Q: What does DFT (r2SCAN) give for phosphorus incorporated on the sulfur sublattice (P$_{S}$) (site 3 of 4) in orthorhombic W$_{2}$MoVS$_{8}$ (Imm2) (sublattice concentration 1/16) (remark: doubtful: it includes the strain energy of another functional's geometry)?
A: The substitution energy is 1.95 eV.

Task: estimate the TM result for sodium incorporated on the hafnium sublattice (Na$_{Hf}$) in zircon-type hafnium silicate (sublattice concentration 1/6).
Answer: substitution energy 12.80 eV

Q: What does DFT-PBEsol give for lithium incorporated on the copper sublattice (Li$_{Cu}$) (site 3 of 3) in orthorhombic Sr$_{2}$Cu$_{4}$AlGe$_{3}$ (C222) (sublattice concentration 1/12)?
A: The substitution energy is 0.29 eV.

Task: estimate the r2SCAN+SOC result for silicon incorporated on the aluminum sublattice (Si$_{Al}$) (next to 4 As) in trigonal Ga$_{2}$Al$_{4}$N$_{3}$As$_{3}$ (P3m1) (sublattice concentration 1/12).
Answer: substitution energy 1.12 eV

Task: estimate the optPBE-vdW result for indium incorporated on the zirconium sublattice (In$_{Zr}$) in rhombohedral Zr$_{3}$TiSe$_{8}$ (R$\bar{3}$m) (sublattice concentration 1/6).
Answer: substitution energy 3.72 eV

Task: estimate the DFT (LDA) result for nickel incorporated on the copper sublattice (Ni$_{Cu}$) in trigonal Cu$_{2}$Al$_{3}$ (P$\bar{3}$m1) (sublattice concentration 1/12) (remark: doubtful: it includes the strain energy of another functional's geometry).
Answer: substitution energy -1.45 eV

Q: What does hybrid DFT (HSE06) give for cadmium incorporated on the calcium sublattice (Cd$_{Ca}$) (12-fold site) in trigonal Ca$_{3}$Pd$_{9}$B$_{2}$Ge (P$\bar{3}$) (sublattice concentration 1/9)?
A: The substitution energy is 1.03 eV.

Task: estimate the r2SCAN+rVV10 result for silicon incorporated on the gallium sublattice (Si$_{Ga}$) (site 2 of 3) in monoclinic Ga$_{3}$AlBAs$_{5}$ (Cm) (sublattice concentration 1/15) (remark: doubtful: it includes the strain energy of another functional's geometry).
Answer: substitution energy 1.50 eV

Q: What does DFT-PBEsol give for iron incorporated on the nickel sublattice (Fe$_{Ni}$) in cubic ScRhNiZn (F$\bar{4}$3m) (sublattice concentration 1/8)?
A: The substitution energy is 0.88 eV.

Task: estimate the r2SCAN+D3(BJ)-ATM result for arsenic incorporated on the silicon sublattice (As$_{Si}$) in orthorhombic TiPdSi (Pnma) (sublattice concentration 1/16).
Answer: substitution energy 0.08 eV

Q: What does PBEsol+D3(BJ) give for selenium incorporated on the oxygen sublattice (Se$_{O}$) (4-fold site) in bridgmanite (magnesium metasilicate) (sublattice concentration 1/24) (remark: doubtful: it includes the strain energy of another functional's geometry)?
A: The substitution energy is 8.45 eV.

Task: estimate the hybrid DFT (HSE06) result for germanium incorporated on the boron sublattice (Ge$_{B}$) in monoclinic CsBC$_{4}$N$_{4}$ (C2/c) (sublattice concentration 1/4).
Answer: substitution energy 4.70 eV